Calculated properties

compound; symmetry; functional; calculated band gap [eV]; lab value
Rh-Sn compound Rh5Sn7; I4mm; DFT-r2SCAN; 0.0; -
Ti4O7 (tetratitanium heptoxide); C2/m; DFT-HSE06; 2.2; Ti4O7 (phase not stated): optical gap = 0.25 eV (low-temperature phase, approximate, optical absorption onset)